DFT results

At the HSE06 level, Hf$_2$TiNi$_4$Ge$_4$ (space group Immm) (uniaxial strain ε = +0.8% along [010]) shows a density of states within about 0.4 eV of the Fermi level of 0.265 states/eV per atom, an energy relative to the unstrained cell of 0.564 meV/atom and a uniaxial stress, positive in tension of 1.631 GPa. At the r²SCAN level, Ba$_3$ZnAs$_2$O (space group P4/mmm) (at 2 gigapascals) shows a volume of 31.6 Å³ per atom. At the PBEsol level, LiGeBiTe$_3$ (space group P3m1) shows a bulk modulus of 38 GPa. At the HSE06 level, LaMnGe (space group Pmmn) (spins parallel) shows a calculated band gap of 0.00 eV. According to r²SCAN, LaAuGa$_6$ (space group P4/mmm) ((001)-plane biaxial strain: +1.5%) has a lattice constant a of 4.584 Å, a lattice constant c of 7.622 Å, a density of 7.821 g/cm³, a mean distance to the nearest neighbour of 2.666 Å, a shortest distance from La to its first shell of neighbours of 3.365 Å and a longest distance from La to its first shell of neighbours of 3.462 Å. According to PBEsol, BaLaPSe (space group R3m) (remark: doubtful) has a mean electronic relative permittivity of 9.510 and a long-wavelength refractive index (mean over directions) of 3.084. According to r²SCAN, LiNbO3-type ZnSnO3 (space group R3c) (+1.5% biaxial strain in the (11-20) plane) has a volume of 11.5 Å³ per atom. At the DD-RSH-CAM level, LiMgFeO3 (space group Imm2) shows a calculated band gap of 5.28 eV. According to EAM (force field), Fe$_3$Pd$_3$Pt$_2$Ni$_2$ (space group Pm) (shear strain of +1.8% between the [100] and [010] directions) has an energy relative to the unstrained cell of 1.001 meV/atom and a shear stress of 1.385 GPa. At the HSE06 level, KTlZn2As2 (space group P-3m1) (on the lattice of KTlZn2P2) shows a calculated band gap of 0.79 eV. At the AK13 level, MgCuAgI$_4$ (space group Ama2) (remark: doubtful) shows a hole mass (harmonic mean over directions) of 1.822 m_e. According to HSE06, CaBeSe$_2$ (space group I-42d) has a calculated smallest direct gap of 3.272 eV.